Calculated properties

(10-10) hexagonal LaRuIn surface (space group P-62m, No. 189), 12.9 Å film; r2SCAN+SOC (remark: doubtful: it includes the strain energy of another functional's geometry); specific surface energy 0.98 J/m2
Nb3W4Mo4, (100) film, about 14 Å thick (on the ordered crystal's own axes); DFT (LDA); work function Φ 4.56 eV
(10-10) trigonal Co₅Pd surface (space group P-3m1, No. 164), 4.4 Å film; DFT (LDA); magnetic moment per atom 1.52 μB per atom
monoclinic Ti₅FeN₆ (space group C2/m, No. 12), neutral iron antisite on the titanium site (Fe_Ti) (site 3 of 3), 36-atom cell; DFT-r2SCAN (remark: not the ground state); density of states N(E) averaged over approximately EF ± 0.4 eV 0.388 states/eV per atom; spin polarization around the Fermi energy -20.44 %; net spin magnetisation per cell 15.53 μB; largest local magnetic moment (spin contribution) 3.434 μB